First-principles data

## ScInN2 in R-3m, +0.8% biaxial strain in the (0001) plane
optB86b-vdW results
average volume per atom: 12.2 Å³ per atom